compound; symmetry; case; functional; remark; result
O1-nickel dioxide; -; -; RS-DDH; -; "computed widest gap near the Fermi level 2.209 eV; computed gap between filled and empty levels 2.209 eV"
Cu4In3Sn; Pmm2; neutral Sn vacancy, 32-atom cell, from the pure elements; r²SCAN+SOC; doubtful: it includes the strain energy of another functional's geometry; formation energy 1.16 eV
As2CoO6(10-11) surface; P-31m; 9.1 Å film; HSE06; not the ground state; "mean distance to the nearest neighbour 1.811 Å; distance between the film's outermost nuclei 8.222 Å; shortest distance between two atoms 1.683 Å"
intermetallic CrCo3; Pm-3m; -; r2SCAN; doubtful: the cells may be in different spin or electronic states, so their differences needn't come from the stated change; "shear modulus (Hill average) 83.77 GPa; Young's modulus (Hill average) 193.9 GPa; elastic constant C11 133.2 GPa; elastic constant C12 74.96 GPa; elastic constant C44 164.0 GPa; largest spin moment on one atom 1.384 μB"
intermetallic Sc4ZrRu5; P4/mmm; -; PET-OMAD-S (machine-learned potential); -; "shear modulus (Hill average) 55.93 GPa; Young's modulus (Hill average) 148.9 GPa; elastic constant C11 259.0 GPa; elastic constant C12 94.29 GPa; elastic constant C13 92.14 GPa; elastic constant C33 252.0 GPa"
germanium dioxide; I4/m; vanadium substituting for Ge, 8.33% V; HSE06; -; "computed gap between filled and empty levels 3.216 eV; net spin moment of the cell 1 μB; largest spin moment on one atom 0.847 μB"
intermetallic SrMgAl4(10-10) surface; P6/mmm; 16.1 Å film; optB88-vdW; -; density of states within about 0.2 eV of the Fermi level 0.580 states/eV per atom
L12 NbRh3(111) surface; -; 8.9 Å film; r2SCAN; -; "mean distance to the nearest neighbour 2.600 Å; distance between the film's outermost nuclei 6.616 Å; shortest distance between two atoms 2.582 Å"
intermetallic VPt4(100) surface; I4/m; 9.2 Å film; PBEsol; -; density of states within about 0.2 eV of the Fermi level 0.904 states/eV per atom
cesium hexafluoroplatinate(IV); P-3m1; (10-10) facet, 10.7 Å film; PBEsol; -; electron affinity 2.69 eV
SrAg4Ge2; Cmmm; (100) surface, 11.0 Å film; PBEsol; doubtful; density of states within about 0.2 eV of the Fermi level 0.375 states/eV per atom
Cu6Zn6In; C2/m; neutral In-on-Cu antisite (site 2 of 2), 26-atom cell; PBEsol; -; density of states within about 0.4 eV of the Fermi level 0.224 states/eV per atom
Nb2IrPdSi2; Pmc21; (010) surface, 7.3 Å film; LDA; -; density of states within about 0.2 eV of the Fermi level 0.804 states/eV per atom
tin selenide (Sn3Se4); R-3m; neutral O at an interstitial site (O_i), 28-atom cell, Se-rich; r²SCAN+rVV10; -; formation energy -0.42 eV
intermetallic HfPt2(101) surface; I4/mmm; 12.7 Å film; HSE06; -; work function 4.66 eV
MgNi2H3; Cmce; -; r²SCAN+rVV10; -; density of states within about 0.4 eV of the Fermi level 0.260 states/eV per atom
Sr2ScBiO6; P21/c; Y substituting for Sr, 1 in 8; PBEsol; doubtful; computed widest gap near the Fermi level 1.963 eV
ordered MgGe0.5Si0.5O3; P21/c; neutral Si antisite on the Mg site (SiMg), 40-atom cell; HSE06; -; "computed widest gap near the Fermi level 3.685 eV; computed gap between filled and empty levels 2.153 eV"
germanium difluoride; P212121; Sn substituting for Ge (SnGe), 6.25% Sn; DSH; -; "computed widest gap near the Fermi level 6.529 eV; computed gap between filled and empty levels 6.529 eV"
intermetallic Ba2Al(010) surface; C2/m; 6.8 Å film; vdW-DF2; doubtful: it includes the strain energy of another functional's geometry; surface energy 0.32 J/m²
intermetallic AgCu3Al2; P3m1; -; PET-OMAD-S (machine-learned potential); -; formation energy -0.04 eV per atom
Ta2S3; -; (110) film, about 11 Å thick; r2SCAN; -; density of states within about 0.2 eV of the Fermi level 0.351 states/eV per atom
TlInSe; -; (100) film, about 11 Å thick (on the ordered crystal's own axes), with Cs for the outermost Tl; HSE06; -; electron affinity 1.63 eV
α-O4TeV(001) surface; P21/c; 6.0 Å film; r2SCAN; -; largest spin moment on one atom 0.764 μB
Br6GeMn2; C2/m; two-dimensional (2D) nanosheet, 2 layers; PBEsol+DMFT; -; "largest lasting moment of a d shell in the paramagnet 4.870 μB; largest instantaneous moment of a d shell 4.883 μB"
Mg4RhNi; P4/mmm; (110) surface, 8.8 Å film; PBEsol; -; work function 4.03 eV
intermetallic MgCeCu2(10-10) surface; P63/mmc; 3.9 Å film; r2SCAN; -; density of states within about 0.2 eV of the Fermi level 3.968 states/eV per atom
strontium molybdenum nickel phosphide (SrMoNiP2); I-4m2; (100) facet, 3.9 Å film; PBEsol+SOC; -; "density of states within about 0.2 eV of the Fermi level 0.497 states/eV per atom; largest orbital moment on one atom, in size 0.016 μB"
neptunyl fluoride; R-3m; two-dimensional (2D) nanosheet, 1 layer; r²SCAN+rVV10; -; largest spin moment on one atom 1.107 μB
FeSi-type GaPd; -; -; HISS; -; density of states within about 0.4 eV of the Fermi level 0.231 states/eV per atom
chromium aluminum selenide (CrAlSe3); P21/m; -; PBEsol+DMFT; -; "largest lasting moment of a d shell in the paramagnet 3.248 μB; largest instantaneous moment of a d shell 3.443 μB"
YNi3Cu2; P6/mmm; Au substituting for Cu, 1 in 12; r2SCAN; -; density of states within about 0.4 eV of the Fermi level 0.761 states/eV per atom